formula & symmetry & system & theory & remark & result \\
\hline
IrRh2Fe3Co2 & Fmmm & - & PBEsol+DMFT & - & largest lasting moment of a d shell in the paramagnet 2.095 μB; largest instantaneous moment of a d shell 2.542 μB \\
tetragonal niobium arsenide & No. 109 & - & PBEsol+DMFT & - & largest lasting moment of a d shell in the paramagnet 0.107 μB; largest instantaneous moment of a d shell 1.731 μB; mass enhancement of the quasiparticles 1.093 \\
tetragonal FePt₂Ni & No. 123 & [110]–[001] shear strain: +4.5% & PBEsol+DMFT & - & largest lasting moment of a d shell in the paramagnet 2.818 μB; largest instantaneous moment of a d shell 2.981 μB \\
tetragonal Fe₂Ni₉Cu & No. 123 & - & PBEsol+DMFT & - & largest lasting moment of a d shell in the paramagnet 2.449 μB; largest instantaneous moment of a d shell 2.696 μB \\
Ta2NiAs & P21/m & +1% biaxial strain in the (100) plane & PBEsol+DMFT & - & largest lasting moment of a d shell in the paramagnet 0.056 μB; largest instantaneous moment of a d shell 1.032 μB; mass enhancement of the quasiparticles 1.095 \\
tetragonal Zr₂NbSi₂ & No. 127 & - & PBEsol+DMFT & - & largest lasting moment of a d shell in the paramagnet 0.110 μB; largest instantaneous moment of a d shell 1.743 μB; mass enhancement of the quasiparticles 1.053 \\
monoclinic Mn₂Fe₃Co₂ & No. 8 & - & PBEsol+DMFT & - & largest lasting moment of a d shell in the paramagnet 2.063 μB; largest instantaneous moment of a d shell 2.744 μB \\
orthorhombic FePd₆Ni₂ & No. 69 & +1.2% (001) biaxial strain & PBEsol+DMFT & - & largest lasting moment of a d shell in the paramagnet 2.998 μB; largest instantaneous moment of a d shell 3.113 μB \\
hexagonal VPd₃ & No. 194 & - & PBEsol+DMFT & - & largest lasting moment of a d shell in the paramagnet 1.421 μB; largest instantaneous moment of a d shell 2.333 μB; mass enhancement of the quasiparticles 2.241 \\
tetragonal Mn₄FeIr₃ & No. 139 & - & PBEsol+DMFT & - & largest lasting moment of a d shell in the paramagnet 3.242 μB; largest instantaneous moment of a d shell 3.479 μB \\
BaSrScRuO6 & F-43m & - & PBEsol+DMFT & not the ground state & largest lasting moment of a d shell in the paramagnet 2.321 μB; largest instantaneous moment of a d shell 2.643 μB \\
tetragonal manganese aluminum & No. 123 & -0.75% [001] uniaxial strain & PBEsol+DMFT & - & largest lasting moment of a d shell in the paramagnet 2.243 μB; largest instantaneous moment of a d shell 2.748 μB \\